## PbHf(PO4)2 [C2/m]
r2SCAN+rVV10 results
formation energy: -2.71 eV/atom

## YMoN2I2 [P2_1/m]
r2SCAN+D4 results
remark: the magnetic order is undecided
maximum local magnetic moment: 0.44 Bohr magnetons
saturation magnetization: 0.00 T
E(lowest non-FM order) − E(FM): -1 meV per magnetic atom

## La2MnVO6 [P2_1/c]
r2SCAN+U results
maximum local magnetic moment: 4.14 Bohr magnetons
saturation magnetization: 0.00 T
E(lowest non-FM order) − E(FM): -2.9 meV per magnetic atom

## CrWO4F2 [P1]
r2SCAN+U results
modulus of rigidity: 61.5 GPa
modulus of elasticity in tension: 125 GPa

## LuRu2In [Fm-3m]
r2SCAN meta-GGA results
mass density: 11.77 g/cc
energy above the convex hull of competing phases: 137 meV per atom
atomisation energy per atom: 5.04 eV/atom
total DOS at the Fermi energy: 1.18 per eV per atom

## N2S7O5 [P1]
r2SCAN+D4 results
formation energy: -0.27 eV/atom

## KGdRu4P4 [P4/mmm]
r2SCAN meta-GGA results
mass density: 6.64 g/cc
energy above the convex hull of competing phases: -2 meV per atom
atomisation energy per atom: 5.29 eV/atom
total DOS at the Fermi energy: 0.35 per eV per atom

## ordered Zr0.5Ti0.5Be2 [F-43m]
r2SCAN meta-GGA results
modulus of rigidity: 97 GPa
modulus of elasticity in tension: 227 GPa